{"compound": "missing O atom near the interface of noncrystalline SiO2 with the β-Ga2O3(-201) surface", "system": "0.9 Å into the β-Ga2O3 from interface 2, at a site bonded to 3 Ga", "method": "TASK", "remark": "one site in one model; not converged with the cell's size; the same calculation in HSE06 missed its lab check", "E(+2/0) − EV(β-Ga2O3) [eV]": 1.70}